Calculated properties

| Crystal | System | Theory | Remark | E(+2/+1) − EV, with EV of In0.5Ga0.5As [eV] |
|---|---|---|---|---|
| V_O centre in the near-interface region of Al2O3 on cation-terminated In0.5Ga0.5As(001) | 0.8 Å into the amorphous Al2O3 from interface 2, the lower cation-terminated (001) face of In0.5Ga0.5As against Al2O3, at a site bonded to 1 Al + 1 Ga + 1 In | HISS | one site in one model; a metastable level in HSE06; includes a wider rearrangement of the stack; a lower structure may be missing; the same calculation in HSE06 missed its lab check | 0.52 |